First-principles data

- CaYRhPt in P4mm: r²SCAN avg. Bader charge (Ca) 1.34 e, avg. Bader charge (Y) 1.67 e, avg. Bader charge (Rh) -1.46 e, avg. Bader charge (Pt) -1.55 e
- AgAu8Ge2 in C2/m: r²SCAN absorption cross section per unit volume of a small sphere in water from 400 to 700 nm 20 μm²/μm³, absorption cross section per unit volume of a small sphere in water from 700 to 1350 nm 2.9 μm²/μm³
- Cs2GeP4O13 in P-1: r²SCAN C44 8.8 GPa, C55 22.6 GPa, C66 29.1 GPa, C14 4.9 GPa, C15 -9.4 GPa, C16 -12.8 GPa
- Sr3Au4Zn4 in Immm: r²SCAN average atomic basin volume of strontium from Bader analysis 19.5 Å3, average atomic basin volume of gold from Bader analysis 30.8 Å3, average atomic basin volume of zinc from Bader analysis 18.8 Å3
- C22H30CuN4O14S2 in P-1: r2SCAN+rVV10 N 2p orbital occupancy per atom 3.6, centre of gravity of the occupied N 2p states with respect to the top of the valence band -5.48 eV, H 1s orbital occupancy per atom 0.5, centre of gravity of the occupied H 1s states with respect to the top of the valence band -6.70 eV, Cu 3d orbital occupancy per atom 9.3, centre of gravity of the occupied Cu 3d states with respect to the top of the valence band -2.22 eV
- Ca8NiCu2 in C2/m: r2SCAN+rVV10 reflectivity (450 nm) 57 %, reflectivity (550 nm) 68 %, reflectivity (633 nm) 70 %, reflectivity (650 nm) 70 %
- LaPd3PtB in P6/mmm: r²SCAN La 5d PDOS at EF (states/eV/La atom) 0.34, La 4f PDOS at EF (states/eV/La atom) 0.042, Pd 4d PDOS at EF (states/eV/Pd atom) 0.15, Pt 5d PDOS at EF (states/eV/Pt atom) 0.19, B 2p PDOS at EF (states/eV/B atom) 0.28
- Rh2AsTe in P4mm: r2SCAN+rVV10 avg. Im ε_inter for λ from 800 to 2500 nm 12